According to PBEsol, Ba6Ru2N6O (space group R-3) has a near-Fermi-level density of states (DOS, window half-width ≈ 0.4 eV) of 0.528 states/eV per atom, a spin polarization near the Fermi level of 1.25 % and a maximum spin magnetic moment on a single atom of 0.462 μ_B.
According to PBEsol, the P(Se) defect (site 2 of 5) in a sheet of Mo3Se10W2 (1 in 20) (remark: doubtful: the result may have an error that comes from the set-up or the analysis) has a maximum spin magnetic moment on a single atom of 0.192 μ_B.
According to LDA, a neutral Ga vacancy (site 1 of 2) in Ga2AlBP4 (space group P3m1) (32-atom cell, from the pure elements) (remark: doubtful: it includes the strain energy of another functional's geometry) has a defect formation enthalpy ΔHf of 3.81 eV.
According to HSE06, NbTaW6(100) surface (space group Imm2, orthorhombic) (7.9 Å film) has a calculated band-gap energy of 0.00 eV.
According to optB86b-vdW, a (110) film of TiNiGe (about 8 Å thick (on the ordered crystal's own axes)) has an IP of 4.26 eV.
According to mBEEF, the Au(Pd) defect (next to 3 Pb and 6 Yb) in PbPdYb (space group P-62m, hexagonal) (16.7% Au) (remark: doubtful) has a near-Fermi-level density of states (DOS, window half-width ≈ 0.4 eV) of 0.426 states/eV per atom.
At the PBEsol level, the neutral Ta(Zr) defect in Co4TaZr (space group F-43m, cubic) (24-atom cell, from the pure elements) shows a defect formation enthalpy ΔHf of 0.13 eV.
At the r²SCAN level, Pt4Si4Ti2Zr (space group Imm2, orthorhombic) shows a near-Fermi-level density of states (DOS, window half-width ≈ 0.4 eV) of 0.400 states/eV per atom, a Voigt–Reuss–Hill shear modulus of 86.51 GPa, a VRH Young's modulus of 226.5 GPa, an excess enthalpy over a mechanical mixture of Immm Zr3Pt4Si4 and Immm Ti3Pt4Si4 of 27.84 meV per atom, a ν_VRH of 0.309 and a longitudinal sound speed in the polycrystalline material of 5.471 km/s.
At the MACE-MPA-0 (machine-learned potential) level, Nb3PtTa2 (space group Cmmm, orthorhombic) shows a θD from elastic constants of 267.4 K.
At the HLE17 level, the neutral P(i) defect in AlIn5P6 (space group C2, monoclinic) (36-atom cell) shows a cell spin magnetic moment of 1 μ_B and a maximum spin magnetic moment on a single atom of 0.305 μ_B.
At the r²SCAN level, the Pb(Ge) defect in A15 niobium-germanium (1 in 8) shows a near-Fermi-level density of states (DOS, window half-width ≈ 0.4 eV) of 1.022 states/eV per atom.
According to PBEsol, the (100) surface of CaAuIn (space group Pnma) (3.6 Å film) (remark: doubtful) has a near-Fermi-level density of states (DOS, window half-width ≈ 0.2 eV) of 0.586 states/eV per atom.
At the PBEsol level, Sn substituting for P (next to 4 Al) in In2Al5P3As4 (space group R3m) (1 in 9) (remark: doubtful: it relaxed to a cell whose proportions differ from the given one's by over 8%) shows a ΔE_sub of 2.37 eV.
At the HSE06 level, AlGa2LaMg (space group I-4m2, tetragonal) shows a near-Fermi-level density of states (DOS, window half-width ≈ 0.2 eV) of 0.403 states/eV per atom.
According to r²SCAN, CoGeHf(001) surface (space group Pnma, orthorhombic) (14.2 Å film) has a surface energy γ of 2.64 J/m2.
According to HSE06, Cd3SSe2 (space group P6_3mc, hexagonal) has a calculated largest energy gap near the Fermi level of 1.655 eV and a calculated HOMO-LUMO energy gap ΔEHL of 1.655 eV.